MnSe (P63/mmc), +1% uniaxial strain along [0001], other dimensions held by r²SCAN → calculated band gap 1.13 eV [measured: unstrained MnSe (NaCl type, Fm-3m): band gap 2.5 eV]